formula	symmetry	case	theory	longest center-to-vertex distance in the Zr coordination polyhedron [Å]	average transverse strain [%]
Hf2ZrTiS8	P2/m	+1.5% uniaxial strain along [010]	PBE+D3(BJ)	2.557	-0.258